Calculations on a F-for-O substitution (5-fold site) in CrLiRbO4 (P31c) (x_F = 12.5%) with PBEsol yield a net spin moment of the cell of 1 μB and a largest spin moment on one atom of 0.725 μB.
Calculations on an Ir-for-Nb substitution in KNbO3 (potassium metaniobate) (Amm2) (1 of 6 replaced) with r²SCAN+D3(BJ)-ATM yield a net spin moment of the cell of 2 μB and a largest spin moment on one atom of 0.830 μB.
With LDA, we obtain for a Se-for-O substitution in NiSr4O6 (R-3c) (x_Se = 8.33%) (remark: doubtful: the moment doesn't fit the electron count, so bands are partly filled on this k-mesh) a net spin moment of the cell of 0.643 μB and a largest spin moment on one atom of 0.230 μB.
Calculations on a neutral Sn monovacancy in Sn3CoAg2Se8 (R-3m) (28 atoms per supercell) with HSE06 yield a net spin moment of the cell of 2 μB and a largest spin moment on one atom of 0.251 μB.
With r²SCAN, we obtain for an As-for-O substitution in rock salt strontium monoxide (1 of 16 replaced) (remark: doubtful) a net spin moment of the cell of 0.998 μB.
With r²SCAN, we obtain for a Si-for-O substitution in IrCa4O6 (R-3c) (1 of 24 replaced) a net spin moment of the cell of 2 μB and a largest spin moment on one atom of 0.425 μB.
With HSE03, we obtain for a neutral W-on-Ti antisite in HfWTi2O8 (C2/m) (36-atom cell) a net spin moment of the cell of 8 μB and a largest spin moment on one atom of 0.929 μB.
Calculations on a neutral Fe monovacancy in FeK2GeTe4 (I-42m) (32 atoms per supercell) with MS0 yield a net spin moment of the cell of 14 μB and a largest spin moment on one atom of 3.622 μB.